{"formula": "monoclinic HfO2(001)/amorphous SiO2 stack", "case": "interstitial H (charge -1; 4.5 Å into the monoclinic HfO2 from the interface; nearest its centre are H at 0.0 Å, Hf at 2.0 Å and O at 2.1 Å) in a stack", "xc": "PBEsol on HSE06 geometries", "remark": "atoms' shifts narrowly missed their lab check; one small model of the interface", "defect-induced initial-state O 1s CLS of a single atom at 3.8 Å from the centre of the defect [eV]": -0.18}